DFT results

We ran r²SCAN on VAgF6 (space group P42/mcm) and found that its in-plane (ab) electron effective mass is 32 m₀ and its m_e*[001] is 16 m₀. When NpCa3O6 (space group R-3) is calculated with r²SCAN, the in-plane (ab) electron effective mass is 48 m₀. When C14H12Br2O2 (space group C2/c) is calculated with r2SCAN+rVV10, the effective mass of electrons at an angle of 5° to the crystallographic c axis is 3.3 m₀, the electron effective mass at 5° from the normal to the bc plane is 8.4 m₀ and the effective electron mass in the b direction is 10 m₀. We ran r2SCAN+U+rVV10 on SnInMnCl5 (space group C2/c) and found that its effective electron mass in the b direction is 0.79 m₀, its electron effective mass at 6° from [101] is 1.0 m₀ and its electron effective mass at 11° from [10−1] is 2.1 m₀. We ran r²SCAN on Rb2Th(AsO4)2 (space group P21/c) and found that its effective electron mass in the b direction is 0.54 m₀, its effective mass of electrons at an angle of 3° to the crystallographic c axis is 0.55 m₀ and its electron effective mass at 3° from the normal to the bc plane is 0.60 m₀. We ran r²SCAN on Na3PSe3S (space group R3c) and found that its in-plane (ab) electron effective mass is 0.59 m₀ and its m_e*[001] is 0.66 m₀. We ran r²SCAN on HfSrO3 (space group Pnma) and found that its effective electron mass in the b direction is 0.52 m₀, its m_e* along a is 0.88 m₀ and its m_e*[001] is 0.93 m₀. We ran r²SCAN on ZnAg2SrF8 (space group P-1) and found that its electron effective mass at 7° from [11−1] is 6.0 m₀, its electron effective mass at 14° from [1−10] is 14 m₀ and its electron effective mass at 25° from [111] is 41 m₀.